formula & symmetry & method & K$_0$ [GPa] \\
\hline
trigonal IrPdPt & P3m1 & r²SCAN & 275 \\
Hf2CS MAX phase & P63/mmc & r²SCAN & 184 \\